Relaxed structures from a DFT study of Al on Y's site next to Ca on Y's site in Y2O3 (Ia-3); on the Y site with 6 O at 2.25 to 2.33 Å

They can include metastable forms, forms that only their symmetry keeps from distorting, and reference structures, such as a clean host or a free molecule. Many lattices were held, and may come from another functional. Learned potentials proposed many of the starting structures, and made any amorphous part.

A supercell with the defect (1 Al, 1 Ca, 96 O and 62 Y atoms, charge -1), relaxed in r2SCAN:
160
Lattice="0 -10.6089 -10.6089 -10.6089 10.6089 0 10.6089 0 -10.6089" pbc="T T T"
O 6.803 -6.69 -20.175
O 9.6 -9.136 -19.853
O 1.39 -1.026 -19.699
Y 7.622 -5.304 -18.567
Y -2.295 -0.001 -18.583
Y 5.311 -2.65 -18.225
Y 0.007 2.662 -18.226
O 9.227 -6.34 -17.386
O 3.931 -4.262 -17.408
O 1.382 1.048 -17.391
O 6.351 -6.798 -17.295
O 1.041 -3.808 -17.291
O -1.051 -1.494 -17.296
O 6.803 -3.924 -16.955
O 3.828 -1.386 -16.951
O -1.504 1.376 -16.954
Y 7.945 -7.619 -15.909
Y 5.304 -5.309 -15.911
Y 2.652 -3.003 -15.912
Y -2.66 -2.303 -15.916
Y -0.005 0.003 -15.917
Y 2.649 2.309 -15.908
O 3.807 -6.706 -14.885
O -1.493 -3.916 -14.88
O 9.118 -3.925 -14.862
O 1.489 -1.376 -14.876
O -3.874 1.366 -14.872
O 4.265 -3.82 -14.537
O -4.282 -1.501 -14.532
O 6.367 -1.493 -14.53
O 1.037 1.489 -14.528
O -1.046 3.81 -14.532
O 6.67 -6.368 -14.423
O 1.379 -4.256 -14.425
O -1.395 -1.036 -14.423
O 3.927 1.042 -14.413
O 3.75 -9.661 -14.309
Y 5.254 -7.963 -13.594
Y -0.006 -2.655 -13.613
Y -2.305 -5.309 -13.256
Y -3.024 -0.003 -13.26
Y 2.303 0 -13.262
Y 7.627 0 -13.259
Y -2.321 5.301 -13.26
Y 2.994 -5.328 -13.243
Y 0.054 -8.002 -12.979
Y 5.304 -2.659 -12.918
Y -5.343 -2.64 -12.917
Y -0.01 2.65 -12.912
O 1.355 -6.38 -12.154
O -6.854 -0.976 -12.232
O 1.649 -9.556 -12.082
O 6.673 -4.253 -12.101
O -3.942 -4.25 -12.107
O 3.927 -1.036 -12.104
O -1.394 1.032 -12.107
O 1.377 4.264 -12.11
O 4.331 -6.742 -12.031
O -1.052 -3.804 -11.994
O 1.038 -1.488 -11.995
O -4.278 1.487 -11.996
O 6.362 1.492 -11.99
O 4.26 3.817 -11.987
O -1.082 6.753 -12.003
O -1.493 -6.69 -11.657
O 3.8 -3.914 -11.655
O -3.875 -1.378 -11.655
O 6.801 -1.375 -11.655
O 1.487 1.38 -11.649
O -1.493 3.911 -11.649
Ca 2.665 -7.674 -10.659
Y -5.297 -5.306 -10.608
Y 0.025 -5.341 -10.623
Y 5.278 -5.316 -10.602
Y -2.658 -2.996 -10.616
Y -7.992 -2.32 -10.61
Y 2.649 -2.305 -10.614
Y -5.363 0.033 -10.618
Y -0.007 -0.001 -10.611
Y 5.316 0 -10.615
Y -2.668 2.299 -10.608
Y 7.994 2.302 -10.615
Y 2.651 2.999 -10.608
Y -0.006 5.309 -10.613
Y -2.651 7.608 -10.613
O 1.495 -3.917 -9.564
O -1.497 -1.379 -9.572
O 3.822 1.383 -9.571
O -3.808 3.92 -9.564
O -1.486 9.233 -9.577
O -6.784 1.345 -9.518
O 1.496 6.667 -9.548
O -6.337 -1.503 -9.257
O 0.989 -6.765 -9.199
O -4.258 -3.819 -9.23
O 4.266 -1.492 -9.235
O -1.049 1.492 -9.232
O 1.04 3.804 -9.239
O -4.256 6.806 -9.22
O -1.38 -4.256 -9.124
O 1.379 -1.04 -9.13
O -3.934 1.025 -9.137
O 6.693 1.041 -9.12
O -6.654 4.297 -9.067
O 3.931 4.256 -9.117
O -1.378 6.345 -9.118
Y 0.004 -2.654 -8.304
Y 5.316 2.647 -8.299
Y -5.329 2.655 -8.307
Y 0.003 7.965 -8.313
Y 2.307 -5.316 -7.97
Y -2.304 -0.001 -7.951
Y 3 0.004 -7.973
Y -3.002 5.3 -7.959
Y 2.31 5.304 -7.957
Y -7.605 0.002 -7.949
Y -0.001 2.645 -7.609
Y -5.312 7.952 -7.611
O -3.917 -1.044 -6.792
O 1.385 1.018 -6.838
O -1.379 4.258 -6.798
O -6.705 6.381 -6.753
O -3.948 9.577 -6.785
O -1.018 -1.484 -6.673
O -6.34 1.497 -6.658
O 4.271 1.481 -6.664
O -4.26 3.813 -6.678
O 1.05 -3.767 -6.648
O 3.782 -1.371 -6.351
O 1.495 3.933 -6.374
O -1.489 1.368 -6.343
O -9.116 3.937 -6.327
O -3.821 6.685 -6.346
Y 0.001 -5.285 -5.294
Y -2.627 -2.306 -5.301
Y -5.297 -0.002 -5.299
Y 0.041 0.044 -5.255
Y 5.259 -0.021 -5.286
Y 2.615 2.311 -5.308
Y -2.646 2.998 -5.299
Y -5.311 5.299 -5.309
Y 0.001 5.296 -5.298
Y -7.941 7.657 -5.256
O -3.806 1.376 -4.255
O -6.803 3.928 -4.251
O 0.871 1.721 -4.161
O 1.71 -1.15 -3.907
O -1.079 3.844 -3.916
O -6.347 6.794 -3.921
O -1.344 -1.041 -3.808
O -3.939 4.262 -3.808
O -9.221 6.404 -3.801
Y -5.3 2.652 -2.993
Y 0.026 -2.622 -2.932
Al 2.564 -0.019 -2.665
Y -7.614 5.308 -2.649
O -1.356 1.038 -1.494
O -9.735 8.858 -1.164
O -6.795 6.692 -1.042
Y -10.548 10.565 -0.077
